Computed values

Q: What does r2SCAN give for S impurity at the Σ5 (310)[001] symmetric tilt grain boundary in face-centered cubic Au (substitutional at the most open Au site, one solute per 0.54 nm²) (remark: this method missed its lab check)?
A: The segregation energy relative to a substitutional site in bulk Au (negative = favorable segregation) is -0.58 eV.